Task: estimate the r2SCAN+rVV10 result for an F atom (in F5Mo; bonded to Mo, and to Hf of the surface; one of 3 alike) of the adsorbed product of the step O-H* + MoF6 → O-MoF5* + HF on surface-hydroxylated m-HfO2(-111) (2.3 OH_t and 2.3 OH_br per nm²) (at a coverage of 0.76/nm²) (remark: the product may have lower forms).
Answer: F-Mo bond distance 2.12 Å, adsorbate–surface F–Hf bond length 2.08 Å and height z (z = 0 at the top heavy atom of the adsorbate-free surface) 0.3 Å